Calculated properties

Fe3Ir4Ni2Si3 in P-3m1 by r2SCAN meta-GGA (remark: doubtful: the average over energy may be far from the value at the Fermi level itself, and can even change the other way) => density of states within about 0.4 eV of the Fermi level 0.446 states/eV per atom
germanium(II) selenide (GeSe), sheet, +3% equibiaxial in-plane strain by DFT (PBEsol) => calculated smallest direct gap 1.109 eV
Sn₃GeO₈ in I4̄2m, tetragonal, pressure: 5 GPa by r2SCAN meta-GGA => volume 10.6 Å³/atom
titanium orthosilicate (TiSiO₄) in P2, monoclinic by r²SCAN0 => calculated band gap 6.86 eV
ScInGa₂O₆ in Cm, monoclinic, +1% equibiaxial strain in (001) by DFT-LDA (remark: doubtful) => hole mass (harmonic mean over directions) 0.974 m_e
Cs2AuCuO2 in C2/m by DFT (PBE) (remark: doubtful) => electron effective mass 1.13 m_e
Y2HfTiO7 in Cm by DFT (PBE) => volume 15.7 Å³/atom
SbGaPAs in Pmm2, orthorhombic by DFT (PBEsol) => density of states within about 0.2 eV of the Fermi level 0.467 states/eV per atom, mean Fermi velocity 5.524 10⁵ m/s
Al₄AsPTe₃ in P6̄m2, hexagonal by DFT (PBE) => volume 26.7 Å³/atom
WS2, sheet, +0.8% uniaxial strain in its plane, at right angles to a shortest lattice vector by DFT (PBE) => mean distance to the nearest neighbour 2.420 Å, height between the outermost atoms 3.136 Å, shortest distance from W to its first shell of neighbours 2.420 Å, longest distance from W to its first shell of neighbours 2.426 Å, transverse strain in the plane -0.169 %
HfTi₂VO₈ in P2, monoclinic, +2% uniaxial deformation along [010] by PET-OMat-S (machine-learned potential) => energy relative to the unstrained cell 2.185 meV/atom, uniaxial stress, positive in tension 2.896 GPa
CuSe in P63/mmc, started as NiAs type by PBE+D4 (remark: doubtful: it includes the strain energy of another functional's geometry) => energy relative to the P63/mmc structure 1.96 meV/atom
B2 IrAl in Pm3̄m, cubic, pressure: 7.5 GPa by SCAN => calculated band gap 0.00 eV
Pb₃CdTe₄ in Imma, orthorhombic, -2.4% equibiaxial strain in (100) by DFT (PBEsol) => energy relative to the unstrained cell 16.82 meV/atom, mean in-plane stress, positive in tension -3.695 GPa
Sc3YBN5 in R3m by DFT (PBE) => density of states within about 0.2 eV of the Fermi level 0.015 states/eV per atom
TaTiW₂ in P2/m, monoclinic by DFT (PBEsol) (remark: without LO-TO splitting) => highest zone-center phonon 271 cm-1
Pb₂SnS₂Se in I4mm, tetragonal by optB88-vdW (remark: doubtful: it includes the strain energy of another functional's geometry) => formation energy -0.60 eV/atom
Ba₅Mn₅O₁₄ in P3̄m1, trigonal by PBE+U => volume 14.7 Å³/atom
Y₂Pt₂SiTe in R3m, rhombohedral by PET-OMat-S (machine-learned potential) => elastic constant C44 34.16 GPa, Poisson's ratio (Hill average) 0.338, longitudinal speed of sound in a polycrystal 3.871 km/s, transverse speed of sound in a polycrystal 1.916 km/s, elastic Debye temperature 224.7 K
In₂Ga₂SSe₃ in P3m1, trigonal, -2% uniaxial deformation along [112̄0] by PBE+D3(BJ) => energy relative to the unstrained cell 2.323 meV/atom, uniaxial stress, positive in tension -1.449 GPa
Ge₅SiN₈ in R3̄m, rhombohedral by PET-OMat-S (machine-learned potential) (remark: without LO-TO splitting) => highest zone-center phonon 808 cm-1
Ti₂NiAl₅ in P2, monoclinic by EAM (force field) => lowest optical phonon at the zone centre (negative if imaginary) 100.3 cm⁻¹
BaSrFeBiO₆ in F4̄3m, cubic by MACE-MPA-0 (machine-learned potential) (remark: not the ground state) => volume 14.3 Å³/atom
TaNbSSe₃ in P3m1, trigonal, -1.5% equibiaxial strain in (0001) by r2SCAN meta-GGA (remark: doubtful) => density of states within about 0.4 eV of the Fermi level 0.644 states/eV per atom
lanthanum monoselenide (LaSe) in Fm3̄m, cubic, at the lattice parameters of LaTe by PW91+SOC => density of states within about 0.2 eV of the Fermi level 0.888 states/eV per atom, mean Fermi velocity 4.769 10⁵ m/s
BaSr2Nb3O9 in P-3m1 by AM05 => density of states within about 0.4 eV of the Fermi level 0.237 states/eV per atom, shear modulus (Hill average) 95.85 GPa, Young's modulus (Hill average) 245.6 GPa, elastic constant C11 310.4 GPa, elastic constant C12 116.1 GPa, elastic constant C13 137.0 GPa
B6As5N in P31m by MACE-MPA-0+D3(BJ) (machine-learned potential) => bulk modulus 150 GPa
AgAu₂Sn in Pmm2, orthorhombic by DFT (PBEsol) => density of states within about 0.2 eV of the Fermi level 0.288 states/eV per atom
MoCrS₆ in Fm3̄m, cubic by PET-OMat-S (machine-learned potential) (remark: without LO-TO splitting) => highest zone-center phonon 457 cm-1
MgSe₂ in I4/mmm, tetragonal by DFT-LDA => density of states within about 0.2 eV of the Fermi level 0.463 states/eV per atom, mean Fermi velocity 4.300 10⁵ m/s
ZnMn₂Se₄ in Fd3̄m, cubic, -1% equibiaxial strain in (001) by CHGNet 0.3.0 (machine-learned potential) => volume 21.8 Å³/atom
YMnC in P4/nmm, tetragonal by DFT (PBEsol) => density of states within about 0.2 eV of the Fermi level 0.913 states/eV per atom, shear modulus (Hill average) 51.44 GPa, Young's modulus (Hill average) 133.5 GPa, elastic constant C11 229.5 GPa, elastic constant C12 88.03 GPa, elastic constant C13 64.80 GPa